Computed values

1. ZnInGaO4 (R3m), Mn on In's site, ordered model, charge +1, 3 unpaired electrons, no free-carrier scattering, 1e20 defects/cm³: r²SCAN + T-matrix and Boltzmann transport (remark: this method missed its lab check on dopants that give free carriers; the defect's scattering is probably a little low; leaves out scattering by the defect's spin or reorientation; the change in the bonds probably reaches beyond the atoms calculated; the real, disordered material conducts heat much less well) mean phonon-defect scattering rate from the force-constant change alone (0.5 THz) 0.0080 ns⁻¹, mean phonon-defect scattering rate from the force-constant change alone (1 THz) 0.12 ns⁻¹, mean phonon-defect scattering rate from the force-constant change alone (1.5 THz) 0.72 ns⁻¹, mean phonon-defect scattering rate from the force-constant change alone (2 THz) 2.4 ns⁻¹, mean phonon-defect scattering rate from the force-constant change alone (3 THz) 39 ns⁻¹, mean phonon-defect scattering rate from the force-constant change alone (4 THz) 34 ns⁻¹
2. zincblende BN, Co-for-B substitution, neutral, 2 unpaired electrons, 1e20 defects/cm³: PBEsol (partly with r²SCAN force constants) + T-matrix and Boltzmann transport (remark: the same calculation in r2SCAN missed its lab check; leaves out scattering by the defect's spin or reorientation; rough, as its electronic state depends on the k-points; the force constants are rough; sensitive to a small gap between the defect's levels) mean phonon-defect scattering rate from the force-constant change alone (3 THz) 0.44 ns⁻¹, mean phonon-defect scattering rate from the force-constant change alone (4 THz) 1.6 ns⁻¹, mean phonon-defect scattering rate from the force-constant change alone (6 THz) 12 ns⁻¹, mean phonon-defect scattering rate from the force-constant change alone (8 THz) 80 ns⁻¹, mean phonon-defect scattering rate from the force-constant change alone (12 THz) 200 ns⁻¹, mean phonon-defect scattering rate from the force-constant change alone (16 THz) 120 ns⁻¹